Simulation summary

r²SCAN+rVV10 predicts that C10H20MoN2O2 (P-1) has a N 2p orbital occupancy per atom of 3.5, a barycentre of the filled part of the N 2p band referenced to the valence band edge E_v of -4.75 eV, a H 1s orbital occupancy per atom of 0.6, a barycentre of the filled part of the H 1s band referenced to the valence band edge E_v of -6.41 eV, a Mo 4d orbital occupancy per atom of 4.6 and a barycentre of the filled part of the Mo 4d band referenced to the valence band edge E_v of -2.25 eV.
r²SCAN+rVV10 predicts that CsCoScSe3 (Cmcm) has a Cs 5p orbital occupancy per atom of 6.0, a barycentre of the filled part of the Cs 5p band referenced to the valence band edge E_v of -8.50 eV, a Co 3d orbital occupancy per atom of 7.5, a barycentre of the filled part of the Co 3d band referenced to the valence band edge E_v of -2.56 eV, a Sc 3d orbital occupancy per atom of 1.7 and a Se 4p orbital occupancy per atom of 4.9.
DFT-r2SCAN gives tetragonal CuHfGeAs (#129) a Ge 4p orbital occupancy per atom of 2.8, a germanium 4p band centre (filled states only, Fermi level at zero) of -4.06 eV, an As 4s orbital occupancy per atom of 1.5, an arsenic 4s band centre (filled states only, Fermi level at zero) of -12.46 eV, an As 4p orbital occupancy per atom of 4.0 and an arsenic 4p band centre (filled states only, Fermi level at zero) of -4.53 eV.
DFT-r2SCAN gives Cu9Ga2Ge (P4/mmm) a Ge 4s orbital occupancy per atom of 1.6, a germanium 4s band centre (filled states only, Fermi level at zero) of -9.16 eV, a Ge 4p orbital occupancy per atom of 3.4 and a germanium 4p band centre (filled states only, Fermi level at zero) of -4.29 eV.
DFT-r2SCAN predicts that tetragonal Hf2GeAs (#123) has an As 4s orbital occupancy per atom of 1.5, an arsenic 4s band centre (filled states only, Fermi level at zero) of -12.31 eV, an As 4p orbital occupancy per atom of 3.8 and an arsenic 4p band centre (filled states only, Fermi level at zero) of -4.29 eV.
r²SCAN+U predicts that orthorhombic GaMnSr2O5 (#69) has a Mn 3d orbital occupancy per atom of 4.9, a barycentre of the filled part of the Mn 3d band referenced to the valence band edge E_v of -3.33 eV, a Ga 4s orbital occupancy per atom of 0.5, a barycentre of the filled part of the Ga 4s band referenced to the valence band edge E_v of -4.97 eV, a Ga 4p orbital occupancy per atom of 0.8 and a barycentre of the filled part of the Ga 4p band referenced to the valence band edge E_v of -2.74 eV.
DFT-r2SCAN predicts that cubic ordered Hf0.25Zr0.75P (#221) has a Hf 5d orbital occupancy per atom of 3.1, a Zr 4d orbital occupancy per atom of 3.1, a zirconium 4d band centre (filled states only, Fermi level at zero) of -3.66 eV, a P 3p orbital occupancy per atom of 3.8 and a phosphorus 3p band centre (filled states only, Fermi level at zero) of -4.29 eV.
DFT-r2SCAN gives orthorhombic InNi4Nb (#63) a Nb 4d orbital occupancy per atom of 4.3, a niobium 4d band centre (filled states only, Fermi level at zero) of -3.48 eV, a Ni 3d orbital occupancy per atom of 8.8, a nickel 3d band centre (filled states only, Fermi level at zero) of -2.32 eV, an In 5s orbital occupancy per atom of 1.2 and an indium 5s band centre (filled states only, Fermi level at zero) of -5.95 eV.